First-principles data

Crystal; Symmetry; System; Method; Remark; V(host + one Si atom) − V(host) [Å3]
orthorhombic N4Ti6Zn; No. 63; Si in an interstitial position; DFT (r2SCAN); with one Zn atom pushed out of its site; 16.7
tetragonal gadolinium molybdate; No. 113; Si in an interstitial position; DFT (r2SCAN); with one Mo atom pushed out of its site; -24.6
orthorhombic Ga3Sc2Zn3; No. 47; Si in an interstitial position; DFT (r2SCAN); with one Zn atom pushed out of its site; 11.9
monoclinic MnNa2O8SrV2; No. 14; Si in an interstitial position; r²SCAN+U; with one V atom pushed out of its site; 8.9